DFT results

Crystal  Case  Theory  Lowest Wiberg index of any titanium–fluorine bond  Maximum Ti–F Wiberg bond index
TiF<sub>6</sub>³⁻ (aq)  octahedral structure, 2S + 1 = 2  ωB97M-V/SMD//B3LYP-D4 with no outer waters  0.40  0.52